Simulation summary

r²SCAN run on YSn₃/ZnO(0001̄) finished: specific interface energy γ_i = -1.58 J/m²
r2SCAN+rVV10 with dielectric-dependent hybrid r2SCAN band edges run on F-43m ZnSe(110) on F-43m GaP(110) (remark: this method missed its lab check) finished: CBO (ZnSe relative to GaP) = -0.21 eV
HSE run on Al_Si at the abrupt SiO₂/Si(001) interface, 1.69×10¹⁴ per cm² (remark: includes band bending; an idealized interface; this method failed its lab check) finished: dopant-induced potential step at the SiO₂/Si interface (positive when SiO₂ bands rise relative to Si) = 0.58 eV
r²SCAN run on Al₂O₃ covered by crystalline Hf, with 4.5 interfacial O atoms per nm² (remark: a learned potential made the glass) finished: Φ_m of the separated electrode = 4.084 eV, unrelaxed interfacial separation energy per unit area = 2.954 J/m²